Calculated properties

OCH3-terminated α-cristobalite SiO2(101) (4.9 OCH3/nm²), C atom (in C2H5S; bonded to 3 H and C) of reacted EtSH (split into C3H8S (with CH3 from the slab, with no bond to the surface) and H (on O)), coverage 0.61 per nm²
functional: HSE06 ΔSCF on r²SCAN+rVV10 geometries
remark: not checked against measurements; other products may be lower
core-level C 1s binding-energy shift (relative to C bonded to 3 H and C in gaseous EtSH): -1.03 eV